First-principles data

Crystal, Space group, System, Theory, Remark, Result
c-boron arsenide, -, "nearest-neighbor As_B–Si_B pair, charge -1, atom: As with 3 B at 2.04 to 2.06 Å and 1 As at 2.72 Å, bonded to the defect's own As", PBEsol ΔSCF on r2SCAN geometries, such values missed their lab check; one k-point can split like atoms by about 0.3 eV, core-level As 3d binding-energy shift (relative to the perfect crystal) -1.32 eV
zinc-blende GaAs, F-43m, "As on Ga's site next to Be on Ga's site, charge -1, atom: As with 1 Be at 2.29 Å and 3 Ga at 2.45 Å, 2.3 Å from the defect", r2SCAN ΔSCF, such values missed their lab check; one k-point can split like atoms by about 0.3 eV, core-level As 3d binding-energy shift (relative to the perfect crystal) -0.44 eV; initial-state part of the As 3d shift (relative to the perfect crystal) -0.47 eV; final-state (screening) part of the As 3d shift (relative to the perfect crystal) 0.03 eV
rutile germania, -, "nearest-neighbor Al_Ge–As_Ge pair, charge 0, atom: As with 6 O at 1.80 to 1.87 Å, part of the defect", HSE06 ΔSCF on r2SCAN geometries, such values missed their lab check, core-level As 3d binding-energy shift (relative to As on Ge's site at charge +1) -0.43 eV
Al2O3/As-terminated In0.5Ga0.5As(001), -, "As atom (bonded to 1 Ga at 2.45 Å, 1 Al at 2.58 Å and 1 In at 2.67 Å; 1.7 Å from the defect's centre; 0.8 Å into the In0.5Ga0.5As from the interface) at an As dangling bond (backed by one Al, one Ga and one In) with added F (charge -2; 0.1 Å into the In0.5Ga0.5As from the interface) in a stack", HSE06 ΔSCF, atoms' shifts narrowly missed their lab check; one small model of the interface; the alloy is an ordered stand-in; the passivant doesn't stay bonded at the defect; the defect has rebonded away from its first site, core-level As 3d binding-energy shift (relative to the same atom without the defect) -1.65 eV
CuAu-I ordered InGaAs2, P-4m2, "Zn on Ga's site next to interstitial H, In and Ga in alternate (001) planes (the real alloy is mostly random), charge 0, atom: As with 1 Zn at 2.39 Å, 1 Ga at 2.45 Å and 2 In at 2.61 Å, 2.4 Å from the defect", PBEsol ΔSCF on r2SCAN geometries, such values missed their lab check; one k-point can split like atoms by about 0.3 eV, core-level As 3d binding-energy shift (relative to the perfect crystal) -0.16 eV
4H-silicon carbide, -, "nearest-neighbor As_Si–Cl_C pair, 4H polytype, charge +2, on the Si site with 4 C at 1.89 to 1.90 Å and the C site with 4 Si at 1.89 Å, atom: As with 3 C at 1.91 to 1.92 Å and 2 Si at 2.47 Å, part of the defect", r2SCAN ΔSCF, such values missed their lab check, core-level As 3d binding-energy shift (relative to As on Si's site at charge +1) -1.36 eV; initial-state part of the As 3d shift (relative to As on Si's site at charge +1) -1.21 eV; final-state (screening) part of the As 3d shift (relative to As on Si's site at charge +1) -0.15 eV
pseudomorphic Al0.25Ga0.75As on GaAs(001), -, As atom (bonded to 3 Ga at 2.43 to 2.44 Å and 1 Al at 2.44 Å; 2.8 Å from the defect's centre; 5.0 Å into the Al0.25Ga0.75As from the interface) at interstitial H (charge -1; 4.8 Å into the Al0.25Ga0.75As from the interface) in a stack, HSE06 ΔSCF, atoms' shifts narrowly missed their lab check; one small model of the interface; the alloy is an ordered stand-in, core-level As 3d binding-energy shift (relative to the same atom without the defect) -0.46 eV
Al2O3/As-terminated GaAs(001), -, As atom (bonded to 1 As at 2.52 Å and 2 Ga at 2.52 to 2.55 Å; 1.5 Å from the defect's centre; 0.8 Å into the GaAs from the interface) at an As dangling bond (backed by two Ga) with added Cl (charge 0; 0.5 Å into the GaAs from the interface) in a stack, r2SCAN ΔSCF on HSE06 geometries, atoms' shifts narrowly missed their lab check; one small model of the interface; the passivant doesn't stay bonded at the defect; the defect has rebonded away from its first site, core-level As 3d binding-energy shift (relative to the same atom without the defect) -0.04 eV